First-principles data

r2SCAN on HSE06 geometries gives the V_O-Sr_Zr associate in baddeleyite (ZrO2) (charge -1, spin 1/2, on the O site with 3 Zr at a mean 2.09 Å, about C1 symmetry, nucleus: Sr with 6 O at 2.29 to 2.53 Å, part of the defect, 3.78 Å from the atom with the most spin) (remark: the isotropic part lacks core polarization) an isotropic HFC of ⁸⁷Sr of -73.5 MHz and a ⁸⁷Sr anisotropic hyperfine coupling b (A∥ = a + 2b) of -6.39 MHz.
DD-PBE0 on HSE06 geometries predicts that the Sr_Hf-La_Zr associate in ordered Hf0.5Zr0.5O2 (No. 7) (polar orthorhombic phase, Hf and Zr in alternate (001) planes, charge 0, spin 1/2, about C1 symmetry, nucleus: Sr with 8 O at 2.31 to 3.11 Å, part of the defect, 5.73 Å from the atom with the most spin) (remark: the defect's images may have set the spin's place; the isotropic part lacks core polarization) has an isotropic HFC of ⁸⁷Sr of 0.03 MHz and a ⁸⁷Sr anisotropic hyperfine coupling b (A∥ = a + 2b) of -0.03 MHz.